trivalent Si center back-bonded to two Si atoms and one O atom near the Si(001)/SiO2 interface, 1.2 Å into the Si from interface 1, total charge 0, reaction: Si-H + HF → Si-F + H2
functional: r2SCAN
remark: one path at one site in one model; not checked against measurements
transition-state energy relative to the isolated neutral passivated site and gas-phase HF: 0.98 eV
E_final − [E(isolated neutral passivated site) + E(HF, gas)]: -1.37 eV
total-energy change from separated reactants to separated products: -1.34 eV

Si2N2O/Si(001), Si dangling bond (backed by three Si, a centre of the Pb family) near the interface, 0.8 Å into the Si from interface 1, total charge 0, reaction: Si-H + HF → Si-F + H2
functional: HSE06
remark: one path at one site in one model; an end point may not be fully relaxed; more than one step, with one saddle converged; not checked against measurements
transition-state energy relative to the isolated neutral passivated site and gas-phase HF: 1.21 eV

As dangling bond with mixed Al/Ga/In back bonds (one of each) near the As-terminated In0.5Ga0.5As(001)/Al2O3 interface, 1.0 Å into the In0.5Ga0.5As from interface 2, the lower As-terminated (001) face of In0.5Ga0.5As against Al2O3, total charge 0, reaction: As-H + HF → As-F + H2
functional: RPBE
remark: one path at one site in one model; an end point may not be fully relaxed; more than one step, with one saddle converged; not checked against measurements
transition-state energy relative to the isolated neutral passivated site and gas-phase HF: 1.40 eV